PbHg3Ti4O12 (R-3, rhombohedral) by Meep, on r²SCAN+rVV10 with the gap of HSE06 => efficiency η of a metalens zone (λ = 633 nm) 68 %
ZnGe2B12 (Pnma, orthorhombic) by Meep, on r²SCAN+rVV10 with the gap of HSE06 => efficiency η of a metalens zone (λ = 633 nm) 79 %
LiGaWMo2O8 (Cm) by Meep, on r²SCAN with the gap of HSE06 => efficiency η of a metalens zone (λ = 633 nm) 70 %
PbHgTi2O6 (P4_2/nmc, tetragonal) by Meep, on r²SCAN+rVV10 with the gap of HSE06 => efficiency η of a metalens zone (λ = 633 nm) 77 %
AgCdInSiP2S2 (P-42_1m, tetragonal) by Meep, on r²SCAN with the gap of HSE06 => efficiency η of a metalens zone (λ = 633 nm) 80 %
YBi15O24 (Pm, monoclinic) by Meep, on r²SCAN with the gap of HSE06 => efficiency η of a metalens zone (λ = 633 nm) 54 %
AgCdGaSiP2S2 (P-42_1m, tetragonal) by Meep, on r²SCAN with the gap of HSE06 => efficiency η of a metalens zone (λ = 633 nm) 79 %
SrPbHg6Ti8O24 (R3) by Meep, on r²SCAN with the gap of HSE06 => efficiency η of a metalens zone (λ = 633 nm) 59 %
ordered AgHg0.75Zn0.25AuO4 (P-4, tetragonal) by Meep, on r²SCAN+rVV10 with the gap of HSE06 => efficiency η of a metalens zone (λ = 633 nm) 30 %
ZrWMo2O8 (Cmc2_1, orthorhombic) by Meep, on r²SCAN with the gap of HSE06 => efficiency η of a metalens zone (λ = 633 nm) 80 %
BWO (Bi2WO6) (Aea2, orthorhombic) by Meep, on r²SCAN with the gap of HSE06 => efficiency η of a metalens zone (λ = 633 nm) 49 %
Pb7Ti4Sn3O21 (R3) by Meep, on r²SCAN with the gap of HSE06 => efficiency η of a metalens zone (λ = 633 nm) 56 %
BIT (Bi4Ti3O12) (Aea2, orthorhombic) by Meep, on r²SCAN with the gap of HSE06 => efficiency η of a metalens zone (λ = 633 nm) 53 %
rhombohedral perovskite mercury titanate (R-3c, rhombohedral) by Meep, on r²SCAN+rVV10 with the gap of HSE06 => efficiency η of a metalens zone (λ = 633 nm) 68 %
macedonite (lead titanium oxide) by Meep, on r²SCAN with the gap of HSE06 => efficiency η of a metalens zone (λ = 633 nm) 54 %
MgHfN2 (I4_1/amd, tetragonal) by Meep, on r²SCAN with the gap of HSE06 => efficiency η of a metalens zone (λ = 633 nm) 73 %